{"formula": "Sc2Se3", "sg": "R-3m", "xc": "r2SCAN+rVV10", "formation energy [eV per atom]": -1.89}
{"formula": "AgPt2PdMg4", "sg": "R-3m", "xc": "r2SCAN meta-GGA", "states at Fermi level with spin-orbit coupling [per eV per atom]": 0.32}
{"formula": "Sr2MgAg2", "sg": "C2/m", "xc": "r2SCAN meta-GGA", "unscreened plasma energy of free electrons [eV]": 3.57, "least unscreened plasma energy over polarisations [eV]": 3.35, "lowest plasmon [eV]": 4.40, "width of clear window above plasmon [eV]": 0.00, "plasmonic quality −ε1/ε2 at 633 nm": 1.4, "sunlight absorbed by an opaque piece [%]": 25}
{"formula": "Ca3LaAl8", "sg": "P3m1", "xc": "r2SCAN meta-GGA", "states at the Fermi level per eV per atom of its element (Ca 3d)": 0.44, "states at the Fermi level per eV per atom of its element (La 5d)": 0.80, "states at the Fermi level per eV per atom of its element (La 4f)": 0.087, "states at the Fermi level per eV per atom of its element (Al 3p)": 0.33}
{"formula": "C12H18N4", "sg": "P21/c", "xc": "r2SCAN+rVV10", "elastic constant (C44) [GPa]": 6.7, "elastic constant (C55) [GPa]": 4.5, "elastic constant (C66) [GPa]": 8.7, "elastic constant (C15) [GPa]": -0.1, "elastic constant (C25) [GPa]": -3.4, "elastic constant (C35) [GPa]": -0.5}
{"formula": "Rh6NbHf", "sg": "P-6m2", "xc": "r2SCAN meta-GGA", "permittivity at 633 nm (ε1)": 13, "permittivity at 633 nm (ε2)": 33}
{"formula": "KTlCdGeTe4", "sg": "I222", "xc": "r2SCAN+rVV10", "volume [Å³ per atom]": 31.9}
{"formula": "AgLaSrTe3", "sg": "P21/m", "xc": "r2SCAN+rVV10", "mean electron effective mass [electron masses]": 0.49}